Calculated properties

[PBE] NbC on GaN with an interlayer of 12 aluminum nitride planes followed by two gallium nitride planes (strain +0.5%, indium in plane no. 5 of the channel) (remark: planes in order from the GaN): sheet density = 19.8 10¹²/cm², mean barrier height = 2.00 eV, least buckling of a nitride plane = 0.57 Å, depth of the electron gas = 9.84 Å, subband splitting = 0.852 eV
[PBE] TiC-gated GaN with an 8-monolayer nitride barrier (layer sequence 7×Al, 1×Ga) and In in channel monolayer 2 at strain ε = −2.4% (remark: planes in order from the GaN): sheet density = 0.000 10¹²/cm², mean barrier height = 2.63 eV, least buckling of a nitride plane = 0.62 Å
[LDA] NbN on nitride planes Al·Ga·Al·Ga·Al·Ga·Al·Ga·Al·Ga·Al on GaN at +0% strain, In in channel plane 5 (remark: planes in order from the GaN): sheet density = 6.91 10¹²/cm², mean barrier height = 1.19 eV, least buckling of a nitride plane = 0.54 Å, depth of the electron gas = 9.60 Å, subband splitting = 0.811 eV
[PBE] TiN on nitride planes Al·Al·Al·Al·Al·Al·Al·Al·Al on GaN at +0% strain, In in channel plane 3 (remark: planes in order from the GaN): sheet density = 20.4 10¹²/cm², least buckling of a nitride plane = 0.58 Å, depth of the electron gas = 5.86 Å, subband splitting = 0.941 eV